DFT results

formula & theory & remark & site-to-site standard deviation of the minimum single-hop proton migration barrier to another O, q = +1 [eV] \\
\hline
H_i in amorphous InGaZnO$_4$ with a low mass density of 5.53 g/cm³ & HISS & a learned potential made the glass; not checked against measurements & 0.28 \\